First-principles data

crystal & theory & shortest Al-Ni distance (adsorbate Al, surface Ni) [Å] & minimum Al(ads)-Al(surf) bond distance [Å] & shortest Cl-Al distance (adsorbate Cl, surface Al) [Å] & Al-C bond length of the adsorbed species [Å] & C-H bond length of the adsorbed species [Å] & Al-Cl bond length of the adsorbed species [Å] \\
\hline
Al(CH3)Cl(ads) on NiAl(110) with Al/Ni termination & rev-vdW-DF2 & 2.46 & 2.84 & 2.52 & 1.96 & 1.10 & 2.27 \\